Task: estimate the rev-vdW-DF2//r2SCAN+rVV10 result for the reaction [C6H6N]* + RuCp2 → C5H5* + [C6H6N]Ru(C5H5) (RuCp2 = bis(cyclopentadienyl)ruthenium) at a full inhibitor layer of aniline (bound by aniline → C6H6N* + ½ H2; 5.4 per nm²), less one molecule per cell, on bare Cu(111) (1.48 nm² cell) (remark: not checked against measurements; a higher saddle may lie on the way; a lower path may exist; an inhibitor lifts off the surface, over an unknown barrier; from a constrained structure, not a true saddle).
Answer: transition-state energy (relative to the separated reactants) 3.65 eV and activation barrier (from the adsorbed state) 4.19 eV